Compound & Space group & System & Theory & Remark & Result \\
\hline
amorphous Ga-Zn mixed oxide with a molar Ga-to-Zn ratio of 1:5 & - & O atom (bonded to 1 Ga and 2 Zn at 1.84 to 1.95 Å), quenched structure 4, no defects & LAK on r2SCAN geometries & such values missed their lab check; a learned potential made the glass & C_Q(¹⁷O) 4.95 MHz \\
diffusion of the pair of substitutional Zn and a vacancy on Ru sites along the Σ3 (111)[1-10] symmetric tilt grain boundary in CsCl-type RuAl & - & - & PBEsol & not checked against measurements & E_seg relative to the same defect in bulk RuAl (negative = bound) -1.12 eV \\
reaction Mo((CH3)3CN)2Cl2* → Mo((CH3)3CN)2Cl* + Cl* on Mo(110) precovered with 14.3 Al per nm² & - & cell cross-section 1.75 nm^2 & harmonic transition-state theory on rev-vdW-DF2 & this method missed its lab check on clean surfaces' barriers; an adsorbed state may be short-lived; it may split as it lands; may be too fast, as any rise to the separated fragments isn't counted & 200 °C forward rate constant, log10(k/s⁻¹) 12.4; 300 °C forward rate constant, log10(k/s⁻¹) 12.5; 400 °C forward rate constant, log10(k/s⁻¹) 12.6 \\
initially bare Ag(111), after adsorbing 20.8 H per nm² & - & 0.86 nm² cell & r2SCAN+rVV10 & a rebuilt layer, which a real surface needn't reach; from a provisional projection & mean H-Ag ICOHP for added H bonded to 3 Ag -1.30 eV; ICOBI_avg (H–Ag) for added H with 3 H–Ag bonds 0.19 \\
Si2N2O & Cmc21 & vanadium (V, which isn't a vacancy) on Si's site, charge -1, spin 1, about C1 symmetry, nucleus: N with 2 Si at 1.67 Å and 1 V at 1.95 Å, 1.95 Å from the atom with the most spin & PBEsol on HSE06 geometries & the sign means little, as η is near 1 & CQ(¹⁴N) -1.13 MHz \\
amorphous In-Zn oxide (In:Zn = 1:3) & - & Zn atom (bonded to 4 O; 2.32 Å from the defect) at interstitial H (charge +1; as a hydroxyl; nearest metals Zn at 2.3 Å, Zn at 2.4 Å, In at 2.6 Å, In at 2.8 Å and In at 2.9 Å) & HSE06 on r2SCAN geometries & such values missed their lab check; a learned potential made the glass & electric quadrupole interaction constant C_Q(⁶⁷Zn) 18.0 MHz \\
RhSi & Pnma & added Cl atom, on a Si site, having kicked out the Si atom & LAK + defect scattering theory & not checked against measurements; only the initial slope, as a whole at.% may add far less; less reliable, as a host atom has left its site; may depend on the cell's size & direction-averaged residual resistivity per atomic percent in the dilute limit 244 μΩ cm per at.% \\
(101)-oriented α-cristobalite SiO2 with a single-silanol surface concentration of 4.9 × 10¹⁴ cm⁻² & - & O atom (in C4H13N2O3Si; bonded to H and O; accepting an H bond from O, donating an H bond to O) of the adsorbed product of the step O-SiH(NMe2)2* + O3 → O-SiH(NMe2)(NMeCH2-OOOH)* (earlier: SiH(NMe2)3 binds at O-H and loses NMe2 as HNMe2), surface concentration Γ = 0.61 nm⁻² & r2SCAN on r2SCAN+rVV10 geometries & the product may have lower forms; less sure, as electrons probably drifted into a level that the hole pulls down & final-state Bader charge of O, including the core-hole charge -0.42 e; adsorbate Bader electron gain in the core-hole state (overstates charge transfer) 0.11 \\
amorphous In-Ga-Zn oxide (In:Ga:Zn = 1:3:2) & - & Ga atom (bonded to 4 O at 1.83 to 1.94 Å), defect-free, quenched sample 8 & r2SCAN with semicore states & such values missed their lab check; a learned potential made the glass & ⁷¹Ga C_Q -29.3 MHz \\
shorted MIM capacitor with a wurtzite GaN(0001) layer and SrNbO3(001) electrodes (SrO termination) & - & 8 cation layers thick, cubic perovskite SrNbO3 strained to match the film, single domain with abrupt interfaces & PBEsol on r2SCAN+rVV10 geometries & not checked against measurements; an electrode reconstructed; carriers spilled into the film in r2SCAN+rVV10, so barriers and fields reflect a pinned band edge, not the interface & electric field in the film perpendicular to the interfaces (positive in the polarisation direction) -13.9 MV/cm \\
β-Si3N4 & P63/m & Tc on Si's site, net spin 1 μB at charge 0 and 0 μB at charge -1 & r²SCAN & from an extrapolated curve; such barriers missed their lab check, and real ones can be far lower & classical hole capture barrier at charge -1 from the configuration coordinate diagram 1.70 eV \\
zinc blende GaAs & - & Mn dopant on a Ga site, charge -1, spin 5/2, about Td symmetry, nucleus: Ga with 4 As at 2.44 to 2.46 Å, 8.03 Å from the atom with the most spin, mean of 12 alike & r2SCAN on HSE06 geometries & the isotropic part lacks core polarization; in a test radical the isotropic part was over 25% off the all-electron value & A_iso(⁶⁹Ga) 2.25 MHz; anisotropic part (A∥ − a_iso)/2 of the ⁶⁹Ga hyperfine interaction 0.10 MHz \\
bare (-111)-oriented monoclinic HfO2 surface & - & ordered monolayer of the phosphonic acid C7H9O3P (R-PO(OH)2 → RPO3H* + H*, R = benzyl, H* on a surface anion), surface density 4.58 molecules per nm², 2 in each cell & BEEF-vdW on rev-vdW-DF2 geometries & this kind of calculation missed its lab check; such changes were mostly too negative; a proton has passed between the heads, so the equation gives their average form & coating-induced work function change Δφ from the vacuum level shift under flat-band conditions -1.10 eV \\
clean (0001) surface of cobalt & - & band of the C-C stretch of CH bonded to two C (mixed with the bend of CH bonded to two C; bend of CH bonded to two C and two Co; the 3rd highest in wavenumber of 4 such; one mode per cell) at the reacting site after the step aniline → NHPh* + H* (aniline dissociates at a bond to H), supercell cross-section 0.8 nm² & PBEsol & not checked against measurements; the product may have lower forms & out-of-plane IR intensity per cell 0.0 km/mol \\
cubic In2O3 & - & Ag dopant on an In site, charge +1, spin 1/2, on the In site with 6 O at a mean 2.18 Å, about Ci symmetry, nucleus: In with 6 O at 2.13 to 2.22 Å, 3.87 Å from the atom with the most spin, mean of 2 alike & r2SCAN on HSE06 geometries & the isotropic part lacks core polarization & indium-115 isotropic HFC constant -51.8 MHz; anisotropic ¹¹⁵In hyperfine interaction constant b (A∥ = a + 2b) 2.22 MHz \\
Ge(100)-(2×1), with one F on each dimer atom & - & etch step (*Ge)2(*GeF)GeF + H2O(g) → (*Ge)2GeF(OH) + *GeHF (H2O breaking the Ge-Ge dimer bond), 1.28 nm² cell & transition-state theory on HSE06-D3(BJ)//r2SCAN+rVV10 with a ωB97M-V cluster correction & r2SCAN+rVV10 missed its lab check on barriers & log10(r/s⁻¹) for barrier crossing per vacant site from the gas at 1 Torr and 250 °C 0.2; log10(r/s⁻¹) for barrier crossing per vacant site from the gas at 1 Torr and 600 °C 1.1; log10 of the elementary-step rate constant in s⁻¹ from the adsorbed state at T = 25 °C -1.5; log10 of the elementary-step rate constant in s⁻¹ from the adsorbed state at T = 250 °C 4.4; log10 of the elementary-step rate constant in s⁻¹ from the adsorbed state at T = 600 °C 7.6 \\
initially bare TiN(100), then modified (N replaced by O: 5.6 per nm²) & - & recoil ejection of TiO from the surface, kick along the outward normal to the group TiO as a whole with ligands that it shared with its neighbours, which has 3 Ti-N, 1 Ti-O and 4 O-Ti bonds to the surface and whose Ti lies 0.27 Å below the highest atom, 0.71 nm² cell at 0 K, one trajectory after a recoil of 11.17 eV & r2SCAN molecular dynamics & - & ΔPE at 9.2 fs 1.27 eV; ΔPE at 19.35 fs 2.99 eV; ΔPE at 30.47 fs 4.74 eV; ΔPE at 43.15 fs 5.98 eV; ΔPE at 60.35 fs 7.42 eV; ΔPE at 79.23 fs 8.59 eV \\
amorphous In-Zn oxide (In:Zn = 2:1) & - & O atom (bonded to 4 In; 3.76 Å from the defect) at an O vacancy (charge +2; the missing O was bonded to 3 In and 1 Zn; nearest metals In at 2.0 Å, Zn at 2.4 Å, In at 2.5 Å, In at 2.6 Å and Zn at 3.2 Å) & HSE06 on r2SCAN geometries & such values missed their lab check; a learned potential made the glass & C_Q(¹⁷O) 2.61 MHz \\
6-layer WS2 film with layer sequence AbA CaC AbA BcB CaC AbA & - & stacking notation starts at the bottom, capitals mark anions & LDA & not checked against measurements & electrostatic potential offset of layer 2 relative to layer 1 (averaged over each layer's atoms, layers labelled from the bottom) 90.8 mV; electrostatic potential offset of layer 3 relative to layer 2 (averaged over each layer's atoms, layers labelled from the bottom) -78.3 mV; electrostatic potential offset of layer 4 relative to layer 3 (averaged over each layer's atoms, layers labelled from the bottom) -78.5 mV; electrostatic potential offset of layer 5 relative to layer 4 (averaged over each layer's atoms, layers labelled from the bottom) -78.7 mV; electrostatic potential offset of layer 6 relative to layer 5 (averaged over each layer's atoms, layers labelled from the bottom) -91.5 mV \\
α-Al2O3 & - & vacancy–Y complex (V_O–Y_Al), total magnetic moment 1 μB for q = +3 and 0 μB for q = +2 & HISS & this method missed its lab check & (3+/2+) CTL above the VBM 0.79 eV; (3+/2+) CTL below the CBM 8.65 eV \\
Ag at the Σ7(321)[-111] symmetric tilt GB in fcc Ir & - & substituted for Ir, areal solute concentration 3.62 atoms/nm² & r2SCAN + Landauer transport & this method missed its lab check on pure metals' clean boundaries; the solute changed the boundary's structure; the functionals differ widely on the added resistance; may not be converged & impurity-induced excess boundary resistance (resistance × area) -0.084 fΩ m²; area-specific resistance 0.671 fΩ m²; mean electron reflection probability 57.4 %; G/A (Landauer) 0.8546 ×10¹⁵ S/m² \\
Cl/Rh(100) with 13.9 Cl atoms nm⁻² adsorbed on the originally clean surface & - & reaction HCl(g) → Cl(surface) + 1/2 H2(g), 1.15 nm^2 surface supercell & RPBE//r2SCAN+rVV10 & r2SCAN+rVV10 missed its lab check; a rebuilt layer, which a real surface needn't reach; r2SCAN+rVV10's magnetism here may be an artefact & mean energy change of the reaction on going from zero to this coverage -0.03 eV \\
shorted FeCAP made of (001)-oriented Pca21 Hf0.5Zr0.5O2 and Mo(110) electrodes & - & 8 cation planes thick, ordered alloy, bcc Mo strained to fit the film, abrupt single-domain model, polarization counted from cubic fluorite, with Zr in place of all the outermost cations at its top interface, polarized toward the top interface, at the interface that the polarization points toward & r2SCAN+rVV10 & not checked against measurements & out-of-plane separation Δz between the film's outermost cations and the electrode's terminating plane 2.57 Å; buckling of the first electrode layer 0.40 Å; QTAIM charge per unit area on the closer half of the electrode -0.28 e/nm²; average atoms-in-molecules (AIM) charge q(O) of the film's outermost oxygen -1.27 e; largest outward offset of the film's O from its terminal cation layer 0.94 Å \\
MgAl2O4 spinel & - & Re dopant on an Al site & HSE06 & - & nearest-neighbor Re-O distance (charge state +3) 1.85 Å; magnitude of the Re displacement from its lattice site for defect charge +3 0.00 Å; nearest-neighbor Re-O distance (charge state +2) 1.94 Å; magnitude of the Re displacement from its lattice site for defect charge +2 0.00 Å; nearest-neighbor Re-O distance (charge state +1) 2.01 Å; magnitude of the Re displacement from its lattice site for defect charge +1 0.00 Å \\
second transition state for cleavage of the In–P bond in the InP cluster model In(OH)2(H2O)-PH2 by OH⁻ in water & - & 1 further explicit water, etchant at 1 mol/L, hydrolysis; at this point: H transfer & B3LYP-D4/C-PCM & - & In(central)–P(leaving) bond length 4.386 Å; imaginary-mode frequency νi (magnitude) 1190 cm⁻¹ \\
amorphous InGaZnO4 with a low mass density of 5.53 g cm⁻³ & - & Ga atom (neighbours O at 1.83, 1.90 and 1.95 Å; H at 1.54 Å; nearest metal Ga at 2.71 Å; 1.54 Å from the defect) at interstitial H (charge -1; as H on metal; nearest metals Ga at 1.5 Å, Ga at 2.7 Å, Ga at 2.8 Å, Ga at 3.2 Å and Zn at 3.3 Å) & r²SCAN & not checked against measurements; a learned potential made the glass; usually not the lowest form at this charge; includes a lasting rearrangement of the glass; without the cell's charged background, about 0.2 eV higher per unit of positive charge; with the core hole its sign may differ & initial-state ΔBE(Ga 1s) vs. the Ga mean in the defect-free film 0.29 eV; initial-state ΔBE(Ga 1s) vs. the same atom without the defect -0.25 eV \\
diffusion of the pair of substitutional S and a vacancy on Ir sites along the Σ3 (111)[1-10] symmetric tilt grain boundary in CsCl-type IrAl & - & - & r²SCAN & not checked against measurements & E_seg relative to the same defect in bulk IrAl (negative = bound) -1.74 eV \\
decomposition of surface-bound CH2CNHCH2 to surface-bound CH2CNHCH and hydrogen adatom on Ni(111) & - & - & harmonic transition-state theory on r2SCAN+rVV10//rev-vdW-DF2 & the same calculation in rev-vdW-DF2 missed its lab check on barriers & 200 °C forward rate constant, log10(k/s⁻¹) 9.4; 300 °C forward rate constant, log10(k/s⁻¹) 10.1; 400 °C forward rate constant, log10(k/s⁻¹) 10.6; log10 of the backward rate constant in site⁻¹ s⁻¹ at 300 °C and unit coverages 8.0 \\
BSG dielectric containing four boron atoms per 15 silicon atoms (represented by Si30B8O72) & - & one HF molecule, at one cell's bottleneck, in a ring of 8 Si and 8 O atoms, centred 2.22 Å from the nearest atom of the undisturbed glass, closest contact H to O 1.70 Å & transition-state theory on r2SCAN+rVV10 & not checked against measurements; the glass is a bond-switching model; may hold only below about 10^3 Pa; uncertain by an order of magnitude or more; a real film may be far more permeable & log10(P in mol/m/s/Pa) for the given cell, dilute-gas regime, 25 °C -15.0 \\
monolayer of SnS2 atop a polar Ga2Se3 monolayer isostructural with α-In2Se3 & - & 1×1 stacked on 1×1, lattice mismatch accommodated by straining the polar layer, polarized away from SnS2 with its sixfold-coordinated side in contact & HSE06-D3(BJ) on r2SCAN+rVV10 geometries & not checked against measurements & electric potential of the vacuum above relative to the vacuum below -1.432 V \\
Ga atom dissolved interstitially in amorphous MoN & - & inserted into the largest voids, then relaxed, average over sites & RPBE on r2SCAN geometries & the same calculation in r2SCAN missed its lab check; a learned potential made the glass; single hops understate the barrier to diffusion & min Em (single hop) 1.63 eV; saddle-point energy of the lowest-barrier hop relative to bulk Ga 2.33 eV \\
amorphous In-Ga-Zn oxide (In:Ga:Zn = 1:4:1) & - & O atom (bonded to 3 Ga; 3.48 Å from the defect) at an O vacancy holding two H (charge 0; as two H on metals; the missing O was bonded to 2 Ga and 1 Zn; nearest metals Ga at 1.8 Å, Ga at 2.4 Å, Zn at 2.6 Å, Ga at 3.0 Å and Ga at 3.6 Å) & HSE06 on r2SCAN geometries & such values missed their lab check; a learned potential made the glass; includes a lasting rearrangement of the glass & C_Q(¹⁷O) 5.48 MHz \\